DFT results

We ran HSE06 on r²SCAN+rVV10 geometries on a free-standing (001) film of 6 cation layers cut from monoclinic (P21/c) ZrO2 (with 2 × (O added as a peroxide) on each face per 27 Å² cell) (remark: not checked against measurements; the k-mesh can miss a band edge) and found that its mean electron affinity χ of the two faces, referenced to the bulk conduction band minimum is 4.42 eV.
We ran one-shot HSE06 on r²SCAN+rVV10 orbitals and geometries on a free-standing HfO2 slab (parent phase: cubic Fm-3m, orientation: (111), cation layers: 2) (nothing adsorbed on either face) (remark: not checked against measurements; the k-mesh can miss a band edge) and found that its mean electron affinity χ of the two faces, referenced to the bulk conduction band minimum is 2.25 eV.